PBEsol gives RbC8 (rubidium graphite) (space group P6/mmm, no. 191) (biaxially strained by -1% in the (0001) plane) an out-of-plane strain ε⊥ for the (0001) orientation of 1.086 %. r2SCAN gives HfSiO4 (hafnium orthosilicate) (space group P-3m1, no. 164) a hole effective mass (harmonic mean over directions) of 1.375 m_0.